DFT results

With r2SCAN+D3(BJ), we obtain for In6TeSe2S3 [#156] (-3% [11-20] uniaxial strain) an E_strained − E_unstrained of 5.515 meV/atom and an axial stress under uniaxial loading (tensile positive) of -2.056 GPa. Calculations on YNbSe4 [#15] (+0.75% (100) biaxial strain) with MACE-MPA-0 (machine-learned potential) yield an E_strained − E_unstrained of 0.570 meV/atom and an average in-plane normal stress (+ tensile, − compressive) of 0.490 GPa. Calculations on ZrMn2Zn3 [#123] (-1% (001) biaxial strain) with PET-OMat-S (machine-learned potential) yield an E_strained − E_unstrained of 0.485 meV/atom and an average in-plane normal stress (+ tensile, − compressive) of -0.475 GPa. Calculations on AgRu2Al3In [#38] (+3.6% (001) biaxial strain) with PET-OMat-S (machine-learned potential) yield an E_strained − E_unstrained of 20.38 meV/atom and an average in-plane normal stress (+ tensile, − compressive) of 5.532 GPa. Calculations on Ag2InSeS2 [#9] (+3% (001) biaxial strain) with DFT-r2SCAN yield an E_strained − E_unstrained of 10.71 meV/atom and an average in-plane normal stress (+ tensile, − compressive) of 2.382 GPa. With DFT-r2SCAN, we obtain for Ba6SnO8 [#225] (+1.5% (001) biaxial strain) (remark: doubtful: two programs disagree under PBEsol) an E_strained − E_unstrained of 3.717 meV/atom. With PET-OMat-S (machine-learned potential), we obtain for GaAlBi2 [Pmm2] (+3% biaxial strain in the (001) plane) an E_strained − E_unstrained of 10.36 meV/atom and an average in-plane normal stress (+ tensile, − compressive) of 1.594 GPa. With DFT-r2SCAN, we obtain for Zn6STe5 [P3m1] (+1.5% biaxial strain in the (10-10) plane) an E_strained − E_unstrained of 3.633 meV/atom and an average in-plane normal stress (+ tensile, − compressive) of 1.467 GPa. With MACE-MPA-0+D3(BJ) (machine-learned potential), we obtain for selenious anhydride [#26] (-0.75% (100) biaxial strain) an E_strained − E_unstrained of 0.247 meV/atom and an average in-plane normal stress (+ tensile, − compressive) of -0.369 GPa. With MACE-MPA-0+D3(BJ) (machine-learned potential), we obtain for ZnHgSSe [P3m1] (-1.5% biaxial strain in the (10-10) plane) an E_strained − E_unstrained of 3.204 meV/atom and an average in-plane normal stress (+ tensile, − compressive) of -1.403 GPa. Calculations on InAl3As3P [#38] (shear strain of +3% between the [100] and [001] directions) with PET-OMAD-S (machine-learned potential) yield an E_strained − E_unstrained of 2.850 meV/atom and a tangential stress of 1.287 GPa. Calculations on CsCl-type PdAl (+0.8% (001) biaxial strain) with PET-OMAD-S (machine-learned potential) yield an E_strained − E_unstrained of 0.846 meV/atom and an average in-plane normal stress (+ tensile, − compressive) of 1.159 GPa. Calculations on Ga2BPAs2 [#44] (+2% (001) biaxial strain) with PET-OMat-S (machine-learned potential) yield an E_strained − E_unstrained of 6.900 meV/atom and an average in-plane normal stress (+ tensile, − compressive) of 2.763 GPa. With DFT (LDA), we obtain for Ta2V3W [#166] (-1% (11-20) biaxial strain) an E_strained − E_unstrained of 3.236 meV/atom and an average in-plane normal stress (+ tensile, − compressive) of -3.568 GPa. Calculations on Mn2Ga2Si [P-3m1] (-3% biaxial strain in the (0001) plane) with DFT-r2SCAN (remark: doubtful) yield an E_strained − E_unstrained of 24.31 meV/atom and an average in-plane normal stress (+ tensile, − compressive) of -9.412 GPa. With PET-OMAD-S (machine-learned potential), we obtain for Ru3Ga2B2 [Cmmm] (+3.6% uniaxial strain along [001], other dimensions held) an E_strained − E_unstrained of 15.20 meV/atom and an axial stress under uniaxial loading (tensile positive) of 10.71 GPa. Calculations on KNaZn3O4 [#8] (+2.25% (001) biaxial strain) with MACE-MPA-0 (machine-learned potential) yield an E_strained − E_unstrained of 4.078 meV/atom and an average in-plane normal stress (+ tensile, − compressive) of 2.035 GPa. Calculations on 2H-germanium carbide (-2.25% (0001) biaxial strain) with PET-OMat-S (machine-learned potential) yield an E_strained − E_unstrained of 17.96 meV/atom and an average in-plane normal stress (+ tensile, − compressive) of -10.99 GPa. Calculations on Pb4CdS3Se2 [#139] (uniaxial [001] strain of +2.4%, laterally clamped) with DFT-r2SCAN yield an E_strained − E_unstrained of 3.649 meV/atom and an axial stress under uniaxial loading (tensile positive) of 1.706 GPa. With DFT-PBEsol, we obtain for SnGe4S3Te2 [R3m] (+1.6% biaxial strain in the (0001) plane) an E_strained − E_unstrained of 3.447 meV/atom and an average in-plane normal stress (+ tensile, − compressive) of 1.557 GPa. Calculations on Na2UF8 [I4/mmm] (+3.6% biaxial strain in the (001) plane) with PBEsol+SOC yield an E_strained − E_unstrained of 3.646 meV/atom and an average in-plane normal stress (+ tensile, − compressive) of 1.024 GPa. With MACE-MPA-0 (machine-learned potential), we obtain for CaCoF5 [#12] ((001) plane strained biaxially by -3%, remaining dimensions unchanged) (remark: doubtful) an E_strained − E_unstrained of 15.44 meV/atom and an average in-plane normal stress (+ tensile, − compressive) of -5.650 GPa. With SevenNet-l3i5 (machine-learned potential), we obtain for Cu4Cd2SnSiS2Se6 [#8] (+1% [001] uniaxial strain) an E_strained − E_unstrained of 0.372 meV/atom and an axial stress under uniaxial loading (tensile positive) of 0.511 GPa. Calculations on CdHg2S2Se [R3m] (-2.25% biaxial strain in the (0001) plane, other dimensions held) with Stillinger-Weber (force field) yield an E_strained − E_unstrained of 12.46 meV/atom and an average in-plane normal stress (+ tensile, − compressive) of -3.556 GPa.